{"formula": "monoclinic YSc2In3N6", "sg": "C2/m", "xc": "r2SCAN", "remark": "doubtful", "directionally averaged hole effective mass (harmonic mean) [mₑ]": 0.690}
{"formula": "3R-molybdenum diselenide", "case": "2D form, 4 layers", "xc": "LDA", "directionally averaged hole effective mass (harmonic mean) [mₑ]": 0.882}
{"formula": "InGe2NbO8", "sg": "I-4m2", "xc": "LDA", "remark": "doubtful", "directionally averaged hole effective mass (harmonic mean) [mₑ]": 2.697}
{"formula": "orthorhombic Cs4NaAgTa2S8", "sg": "F222", "xc": "PBE", "directionally averaged hole effective mass (harmonic mean) [mₑ]": 2.173}
{"formula": "monoclinic ordered Sn0.25Ge0.25Si0.5O2", "sg": "C2", "xc": "PBEsol", "remark": "doubtful", "directionally averaged hole effective mass (harmonic mean) [mₑ]": 3.416}
{"formula": "MoSeTe", "sg": "P-3m1", "case": "sheet, 1 layer", "xc": "GLLB-SC", "directionally averaged hole effective mass (harmonic mean) [mₑ]": 0.862}
{"formula": "monoclinic ordered W0.5Mo0.5S1.5Se0.5", "sg": "Cm", "case": "2D form, 2 layers", "xc": "rev-vdW-DF2", "directionally averaged hole effective mass (harmonic mean) [mₑ]": 1.253}
{"formula": "triclinic ordered In0.5Al1.25Ga0.25O3", "sg": "P1", "xc": "PBE", "remark": "doubtful", "directionally averaged hole effective mass (harmonic mean) [mₑ]": 3.106}
{"formula": "orthorhombic ordered Sc0.8In0.2N", "sg": "Immm", "xc": "PBEsol", "directionally averaged hole effective mass (harmonic mean) [mₑ]": 0.459, "G_H [GPa]": 143.2, "isotropic Young's modulus in the Voigt–Reuss–Hill (VRH) scheme [GPa]": 349.8, "polycrystalline Poisson's ratio ν (Hill average)": 0.221, "longitudinal wave speed c_L in a polycrystal [km s⁻¹]": 8.689}
{"formula": "monoclinic ordered GeS0.25Te0.5Se0.25", "sg": "Pm", "xc": "rVV10", "remark": "doubtful", "directionally averaged hole effective mass (harmonic mean) [mₑ]": 0.627}
{"formula": "trigonal Mg3SiGe2N3P3", "sg": "P31m", "xc": "r2SCAN", "directionally averaged hole effective mass (harmonic mean) [mₑ]": 0.375}
{"formula": "monoclinic ordered KAg2Cl2I0.5Br0.5", "sg": "Pm", "xc": "PBEsol", "directionally averaged hole effective mass (harmonic mean) [mₑ]": 3.276, "highest zone-center phonon frequency of the computed cell [cm-1]": 225.9}